C2H6O2Se (space group P-1) by r²SCAN+D4 -> formation energy from the elements -0.38 eV atom⁻¹
KNiCrF6 (space group F-43m) by r²SCAN+U fit to orders, mean field -> mean-field TC from exchange constants fitted to the energies of magnetic configurations 141 K